{"compound": "gaseous ReF2⁻", "system": "quintet, anion of: rhenium difluoride", "method": "ωB97X-D3(BJ)", "Re-F distance (center to ligand) [Å]": 1.970, "F-Re-F angle [degrees]": 180}